Simulation summary

[PBEsol ΔSCF on HSE06 geometries] SiO2 on the polar faces of 4H-SiC (model 4), C atom (bonded to 1 C at 1.53 Å and 3 Si at 1.90 to 1.93 Å; 1.2 Å from the defect's centre; 1.3 Å into the 4H-SiC from the interface at the Si face (0001) of 4H-SiC) at a regular C-C bond with added H (charge 0; spin moment 1 μB; 1.0 Å into the 4H-SiC from the interface at the Si face (0001) of 4H-SiC) in a stack (remark: atoms' shifts narrowly missed their lab check; one small model of the interface; the passivant doesn't stay bonded at the defect; the named bond stays whole, and another breaks): initial-state (IS) core-level shift ΔE_IS of C 1s, with the mean binding energy inside defect-free 4H-SiC taken as zero = 0.61 eV, final-state contribution to the C 1s core-level shift relative to the mean line inside defect-free 4H-SiC = 0.18 eV
[r2SCAN ΔSCF on r2SCAN+rVV10 geometries] bare Cu(111) slab, C atom (bonded to H and 2 N; C-N 1.32 to 1.34 Å) of intact adsorbed 1,2,4-triazole, adsorption density 1.14 nm⁻² (remark: not checked against measurements): initial-state part of the C 1s shift (relative to C bonded to H and 2 N in gaseous triazole, 1.32 and 1.34 Å from its heavy neighbours, after adding the adsorbate-free surface's work function) = 1.35 eV